Q: What does DFT (LDA) give for ordered WS₁.₂₅Se₀.₇₅ in Cm (ordered, space group Cm, 35% unlike pairs) (remark: doubtful: it includes the strain energy of another functional's geometry)?
A: The energy relative to the Cm order with 50% unlike pairs is 5.864 meV/atom.

Task: estimate the DFT-PBEsol result for GaAl₂N₃ in Cm (ordered, space group Cm, 39% unlike pairs) (remark: doubtful: it includes the strain energy of another functional's geometry).
Answer: energy relative to the Cm order with 50% unlike pairs 0.835 meV/atom